- Sb2SSeI2 (Pm), isolated sheet, 1-layer: HISS+SOC computed minimum direct band gap 2.201 eV, hole effective mass mh* harmonically averaged over directions 0.755 m₀